Computed values

[DFT-PBEsol] H diffusion along the Σ3 (110) twist grain boundary in bcc Mo (remark: the same calculation in r2SCAN missed its lab check): migration barrier of the interstitial H (along [1-12]) = 0.47 eV, migration barrier of the interstitial H (along [1-1-1]) = 0.47 eV